First-principles data

## AcCoO3 in Pm-3m, cubic, species: O2, start: crystal
r²SCAN+U results
remark: the crystal is unstable
energy required to liberate one O2 molecule: 4.10 eV per molecule

## RbK2NaRu2O8 in P21/c
DFT (r2SCAN) results
remark: the crystal is unstable
energy required to liberate one O2 molecule: 1.16 eV per molecule

## CoPO4 in Pnma
r²SCAN+U results
remark: the crystal is unstable
energy required to liberate one O2 molecule: -1.28 eV per molecule

## Sn2PO4 in C2, monoclinic
r²SCAN+rVV10 results
remark: the crystal is unstable
energy required to liberate one O2 molecule: 6.13 eV per molecule